DFT results

r2SCAN meta-GGA predicts that CoGaGe$_{2}$ (R$\bar{3}$m, #166) has a magnetic moment of 0.00 μ_B/atom.
r2SCAN meta-GGA predicts that the (01$\bar{1}$2) facet of TiTaN$_{3}$ (R3c, #161) has a surface energy σ of 1.48 J m-2.
r2SCAN meta-GGA gives InMoO (P$\bar{4}$2$_{1}$m, #113) a calculated band gap of 0.00 eV.
r2SCAN+U predicts that SrTi3O4 (Ama2) has an average volume per atom of 13.0 A^3/atom.
r2SCAN+U+rVV10 predicts that CrVF$_{8}$ (C2/m, #12) has a calculated band gap of 1.42 eV.
HSEsol predicts that Rb2PbCl6 (Fm-3m) has a calculated band gap of 2.57 eV.
r2SCAN meta-GGA predicts that the (103) facet of LiIn$_{3}$ (Pnma, #62) has a surface energy σ of 0.52 J m-2.
r2SCAN+U+rVV10 predicts that Li$_{2}$CrSi$_{4}$O$_{10}$ (P$\bar{1}$, #2) has a crystal density of 2.89 g cm⁻³ and an E$_{hull}$ (compound itself excluded from the hull) of 59 meV/atom.